Calculated properties

We ran r²SCAN on As occupying a Si site at the coincidence-site-lattice Σ5 (310)[001] symmetric tilt boundary in fluorite NiSi2 (Γ = 1/0.92 atoms/nm²) (remark: not checked against measurements) and found that its segregation energy at the most stable site, relative to a substitutional site in bulk NiSi2 (negative = favorable segregation) is -0.65 eV.